Computed values

zinc-blende gallium arsenide (space group F-43m) by GAM → calculated E_gap (HOMO-LUMO) 0.000 eV
CdCl6InRb (space group P312) by PET-OMAD-S+D3(BJ) (machine-learned potential) → bulk elastic modulus 18 GPa
In5Al2Sb7 (space group Imm2), neutral Sb vacancy (site 1 of 4), 28-atom cell, from the pure elements by DFT (PBEsol) → formation energy E_f 2.35 eV
ClNb2S6Se5Sn4 (space group Cm), pair in the close arrangement by r2SCAN+D3(BJ) → energy change ΔE on forming the pair from isolated defects -0.235 eV
(100) Ir3Mg2Zn6 surface (space group C2/m), 8.6-Å-thick slab by r2SCAN meta-GGA → mean nearest-neighbor separation 2.570 Å, slab thickness between the outermost nuclei 7.765 Å, minimum nearest-neighbour distance 2.503 Å
Cr2P2Sr (space group I4/mmm) by DFT (PBEsol) → electronic density of states near the Fermi level (within about 0.4 eV) 0.690 states/eV per atom, maximum site-projected spin moment 1.346 Bohr magnetons
NiCu7 (space group P2/m), neutral Cu vacancy (site 2 of 5), 32-atom cell by DFT (PBEsol) → electronic density of states near the Fermi level (within about 0.4 eV) 0.461 states/eV per atom
(110) IrMg2Nb surface (space group F-43m), 18.0-Å-thick slab by N12 → calculated E_g 0.00 eV